Formula, System, Functional, Remark, Force opposing the fragment's departure at 10.3 fs [eV/Å], Force opposing the fragment's departure at 20.8 fs [eV/Å], Force opposing the fragment's departure at 32.8 fs [eV/Å], Force opposing the fragment's departure at 44.8 fs [eV/Å], Force opposing the fragment's departure at 58.3 fs [eV/Å], Force opposing the fragment's departure at 76.3 fs [eV/Å]
amorphous HfO2 (6.7 OH per nm²) after substitution of F for OH at 5.0 per nm², "recoil ejection of HfF from the surface, kick along the outward normal to the group HfF as a whole with ligands that it shared with its neighbours, which has 5 Hf-O and 1 F-Hf bonds to the surface and whose Hf lies 4.36 Å below the highest atom, 1.19 nm² cell at 0 K, one trajectory after a recoil of 26.71 eV, the departing fragment being the kicked atoms with any ligands that hung on them, less any that have broken away", r2SCAN molecular dynamics, "may be off, as the trajectory didn't conserve energy well; a learned potential made the glass", 5.27, 5.99, 7.70, 9.50, 6.27, 3.55